Calculated properties

With r²SCAN+U, we obtain for Ba4PuNb3O12 (space group Im-3m) a states at the Fermi level per eV per atom of its element (Ba 5d) of 0.029, a states at the Fermi level per eV per atom of its element (Pu 6d) of 0.17, a states at the Fermi level per eV per atom of its element (Pu 5f) of 0.11, a states at the Fermi level per eV per atom of its element (Nb 4d) of 0.69 and a states at the Fermi level per eV per atom of its element (O 2p) of 0.028.
Calculations on YIr2Ge4 (space group Pnma) with r2SCAN yield a states at the Fermi level per eV per atom of its element (Y 4d) of 0.31, a states at the Fermi level per eV per atom of its element (Ir 5d) of 0.25, a states at the Fermi level per eV per atom of its element (Ge 4s) of 0.043 and a states at the Fermi level per eV per atom of its element (Ge 4p) of 0.19.